Y3InO (yttrium indium oxide) (P6_3/mmc) by DFT-r2SCAN → Y 4d orbital occupancy per atom 1.9, occupied Y 4d band centre relative to E_F -2.25 eV, In 5s orbital occupancy per atom 1.1, occupied In 5s band centre relative to E_F -5.91 eV, In 5p orbital occupancy per atom 2.6, occupied In 5p band centre relative to E_F -1.96 eV
intermetallic PtAg5 (Cm) by DFT-r2SCAN → Pt 5d orbital occupancy per atom 9.3, occupied Pt 5d band centre relative to E_F -2.36 eV, Ag 4d orbital occupancy per atom 9.9, occupied Ag 4d band centre relative to E_F -4.67 eV